Calculated properties

formula	symmetry	case	method	remark	result	measured
Si5C	P3m1	+1.6% biaxial strain in the (0001) plane	Tersoff (force field)	without LO-TO splitting	maximum zone-center phonon frequency (no LO-TO splitting) 829 cm^-1	-
half-Heusler LiMgAs	-	-	DD-RSH-CAM	-	calculated E_gap 2.1 eV	-
Ni3 Si1	P63/mmc	-	HSE06	-	calculated E_gap 0.0 eV	Ni3 Si1 (Pm-3m): band gap = 0 eV (metallic, no gap)
Hf1 Te1	I41md	shear strain of +6.75% between the [110] and [001] directions	r²SCAN	without LO-TO splitting	maximum zone-center phonon frequency (no LO-TO splitting) 188 cm^-1	-
Cl3 Cs1 Pb1	I4/mcm	-	GLLB-SC	-	calculated lowest direct band-gap energy E_dir 3.968 eV	-
Hf1 O6 Pt1 Sr2	C2/m	-	r²SCAN	-	cell volume per atom 13 Å3/atom	-
Al3 B2 N4 Sb1	R3m	-	N12	-	cell volume per atom 11 Å3/atom	-
Lu2AgC	R-3m	-	mBEEF	-	enthalpy of formation -0.4 eV/atom	-
Ga2Al2AsP2Sb	Cmm2	-	GFN1-xTB (tight binding)	-	aggregate compressional wave velocity V_P 5.140 km s⁻¹; transverse acoustic velocity v_T in polycrystalline form 2.719 km s⁻¹; elastic Debye temperature θ_D 317.3 K	-
Ge1 Mg2 N4 Pb1	Pmn21	-	GGA-PBEsol	doubtful	hole effective mass m_h* harmonically averaged over directions 0.531 m_e	-
ordered In0.5Al1.5NAs	P3m1	-	SOGGA	-	cell volume per atom 17 Å3/atom	-
tetragonal CHN	-	under 6 GPa	vdW-DF-C09	without LO-TO splitting	maximum zone-center phonon frequency (no LO-TO splitting) 2717 cm^-1	-
L12 Ag3Mg	Pm-3m	-	vdW-DF3-opt1	-	enthalpy of formation -0.2 eV/atom	-
C1 Hf4 N3	Pmmm	-	r²SCAN	-	cell volume per atom 12 Å3/atom	-
TaVGe2Si2	C2/m	-	GGA-PBEsol	-	electronic density of states near the Fermi level (within about 0.2 eV) 0.344 states/eV per atom; polycrystalline shear modulus in the Voigt-Reuss-Hill approximation 132.8 GPa; VRH Young's modulus 316.0 GPa; orientationally averaged unscreened plasma frequency 4.970 eV; bulk resistivity × MFP, directional mean 13.03 10⁻¹⁶ Ω m²; Poisson's ratio from the Hill-averaged bulk and shear moduli 0.189	-
Ba3P2O2Se6	P-3m1	-1.5% biaxial strain in the (0001) plane	GGA-PBEsol	doubtful	mean electronic dielectric constant ε_∞ 5.745; n_∞ (orientational average) 2.397	-